Computed values

With r²SCAN+rVV10, we obtain for Mg₂FeRh₄Ge (space group P4/mmm) an average DOS within approximately ±0.4 eV of the Fermi level of 0.234 states/eV per atom, a spin polarization near the Fermi level of 0.34 % and a maximum spin magnetic moment on a single atom of 3.531 μB.

With SOGGA, we obtain for a Li-on-Cu substitution (site 1 of 4) in PdAu₂Cu₄Sn₅ (space group P3m1) (1 of 12 replaced) an average DOS within approximately ±0.4 eV of the Fermi level of 0.404 states/eV per atom.

Calculations on a Na-on-Ti substitution in CaTi₂O₄ (space group Cmcm) (Na doping level: 12.5%) with HSE06 yield an average DOS within approximately ±0.4 eV of the Fermi level of 0.072 states/eV per atom.

Calculations on the neutral Pt vacancy in Ta₄FePt (space group P4/mcc) (periodic cell with 24 atoms) with BEEF-vdW yield an average DOS within approximately ±0.4 eV of the Fermi level of 1.022 states/eV per atom.

With r²SCAN+rVV10, we obtain for HfRuSb (space group F-43m) an average DOS within approximately ±0.4 eV of the Fermi level of 0.998 states/eV per atom.

Calculations on a Hf-on-Y substitution in YCoSi (space group P4/nmm) (1 of 8 replaced) with PBEsol yield an average DOS within approximately ±0.4 eV of the Fermi level of 0.854 states/eV per atom.

With HSE06, we obtain for the neutral N vacancy (site 1 of 2) in Al₃NAsSb (space group Cm) (periodic cell with 36 atoms) an average DOS within approximately ±0.4 eV of the Fermi level of 0.129 states/eV per atom.

Calculations on Ti₃TaNb₃C₇ (space group R3m) with HSE12s yield an average DOS within approximately ±0.4 eV of the Fermi level of 0.234 states/eV per atom.

Calculations on a vanadium-on-Pd substitution in PdAl (space group P2₁3) (V doping level: 6.25%) with PBEsol yield an average DOS within approximately ±0.4 eV of the Fermi level of 0.308 states/eV per atom, a spin polarization near the Fermi level of 14.76 %, a net spin magnetisation per cell of 2.669 μB and a maximum spin magnetic moment on a single atom of 2.006 μB.

With r²SCAN+D3(BJ), we obtain for Cu₂Al₃ (space group P3̄m1) an average DOS within approximately ±0.4 eV of the Fermi level of 0.232 states/eV per atom.

Calculations on a neutral N interstitial in Sc3O (space group P6322) (24-atom cell) with LDA yield an average DOS within approximately ±0.4 eV of the Fermi level of 1.155 states/eV per atom.

With HSE06, we obtain for Mo₃Co₂PtAl₂ (space group Pm) an average DOS within approximately ±0.4 eV of the Fermi level of 0.531 states/eV per atom.

With PBEsol, we obtain for Sr9In3O2 (space group P-3) an average DOS within approximately ±0.4 eV of the Fermi level of 0.822 states/eV per atom.

With r2SCAN, we obtain for an As-on-Ge substitution in TaW₄Ge₂Si₈ (space group I4/mmm) (As doping level: 12.5%) an average DOS within approximately ±0.4 eV of the Fermi level of 0.173 states/eV per atom.

With HSE03, we obtain for the neutral Hf vacancy (site 1 of 4) in Hf₇ZrN₈ (space group P1̄) (periodic cell with 32 atoms) an average DOS within approximately ±0.4 eV of the Fermi level of 0.226 states/eV per atom.

Calculations on a B-on-N substitution in Ti₄ZnInN₂ (space group P6̄m2) (1 of 8 replaced) with r²SCAN+D3(BJ)-ATM yield an average DOS within approximately ±0.4 eV of the Fermi level of 0.434 states/eV per atom.

With HSE06, we obtain for neutral N in an interstitial position in CaPt₃B (space group P6̄m2) (periodic cell with 30 atoms) an average DOS within approximately ±0.4 eV of the Fermi level of 0.234 states/eV per atom.

Calculations on HfMnInS3 (space group Cmcm) with vdW-DF2 (remark: not the ground state) yield an average DOS within approximately ±0.4 eV of the Fermi level of 0.441 states/eV per atom, a spin polarization near the Fermi level of -72.42 % and a maximum spin magnetic moment on a single atom of 3.539 μB.

With PBEsol+SOC, we obtain for D022 vanadium trialuminide (space group I4/mmm) an average DOS within approximately ±0.4 eV of the Fermi level of 0.297 states/eV per atom.

Calculations on the neutral Sc vacancy (12-fold site) in Y₂Sc₂O (space group P4/mmm) (periodic cell with 30 atoms) with r2SCAN yield an average DOS within approximately ±0.4 eV of the Fermi level of 1.090 states/eV per atom.

With rVV10, we obtain for Zr2Pd3Te10 (space group P-1) (remark: doubtful: the average over energy may be far from the value at the Fermi level itself, and can even change the other way) an average DOS within approximately ±0.4 eV of the Fermi level of 0.497 states/eV per atom.

Calculations on neutral O in an interstitial position in ScNbCo₄ (space group F4̄3m) (periodic cell with 24 atoms) with SG4 yield an average DOS within approximately ±0.4 eV of the Fermi level of 1.234 states/eV per atom.

Calculations on a Pt-on-Cu substitution (site 1 of 3) in La₂NiCu₃Si₄ (space group P4̄m2) (1 of 9 replaced) with HSE06 yield an average DOS within approximately ±0.4 eV of the Fermi level of 0.277 states/eV per atom.

With OFR2, we obtain for Zr4GaSi (space group I422) an average DOS within approximately ±0.4 eV of the Fermi level of 0.823 states/eV per atom.